Task: estimate the B1WC result for Lu(Zr) in monoclinic zirconium dioxide (25% Lu).
Answer: calculated widest gap near the Fermi level 3.872 eV, calculated gap between filled and empty levels 0.000 eV, net spin moment of the cell 1 μB and largest spin moment on one atom 0.321 μB
When undoped ZrO2 (monoclinic, P21/c) is measured, the band gap is 5.83 eV (direct).

Task: estimate the PBEsol+SOC result for the (10-10) surface of Fe7GaAl4 (space group P-3m1) (3.5 Å film).
Answer: net moment 1.29 μB per atom

Q: What does r2SCAN+rVV10 give for In(Ge) in Cu3 Ga4 Ge1 Sr2 (space group P-4m2, tetragonal) (1 in 4)?
A: The density of states within about 0.4 eV of the Fermi level is 0.373 states/eV per atom.

Task: estimate the PBEsol result for Rh(Ga)[0] in Ga1 Rh1 Zn2 (space group P6_3/mmc, hexagonal) (32-atom cell).
Answer: density of states within about 0.4 eV of the Fermi level 0.378 states/eV per atom

Q: What does r2SCAN+SOC give for In5Ga3Te8 (space group I4/mmm)?
A: The density of states within about 0.4 eV of the Fermi level is 0.392 states/eV per atom.

Q: What does HSEsol give for Ag substituting for Rh (next to 3 Ir and 9 Rh) in IrRh4 (space group R-3m) (1 in 28)?
A: The density of states within about 0.4 eV of the Fermi level is 0.856 states/eV per atom.

Q: What does SCAN+rVV10 give for the (11-20) Al6 Co1 Cu2 Ru1 surface (space group P3m1, trigonal) (8.2 Å film) (remark: doubtful: it includes the strain energy of another functional's geometry)?
A: The surface energy is 1.93 J/m².

Task: estimate the r2SCAN result for Nb substituting for Ti (13-fold site) in Ti9In3O2 (space group P-3m1) (1 in 18).
Answer: density of states within about 0.4 eV of the Fermi level 0.883 states/eV per atom

Task: estimate the TM result for Au3 Bi1 Sn2 (space group P2_1/m, monoclinic) (remark: doubtful: it includes the strain energy of another functional's geometry).
Answer: energy of formation -0.05 eV per atom

Task: estimate the r2SCAN result for Au1 Rb1 Te3 U1 (space group Cmcm, orthorhombic).
Answer: net moment 0.33 μB per atom

Q: What does r2SCAN+rVV10 give for Fe1 Mn1 Sn1 Ta1 (space group F-43m, cubic)?
A: The volume is 14.0 Å³ per atom.

Task: estimate the LDA result for Cl(S) (site 1 of 4) in Mo1 S2 Se2 Sn1 (space group P1, triclinic) (1 in 12).
Answer: density of states within about 0.4 eV of the Fermi level 0.363 states/eV per atom

Q: What does r2SCAN give for BaSiGe (space group P2/c)?
A: The energy of formation is -0.50 eV per atom.

Task: estimate the LDA result for RhCo4Ga5 (space group P4/mmm).
Answer: density of states within about 0.2 eV of the Fermi level 0.600 states/eV per atom and largest spin moment on one atom 0.005 μB

Task: estimate the HSE06 result for Ti3Sn (space group Pm-3m).
Answer: density of states within about 0.4 eV of the Fermi level 0.884 states/eV per atom

Task: estimate the MACE-MPA-0 (machine-learned potential) result for Ni(Cu)[0] in Co2 Cu1 Ni1 (space group P3m1, trigonal) (36-atom cell, from the pure elements).
Answer: defect formation energy -0.05 eV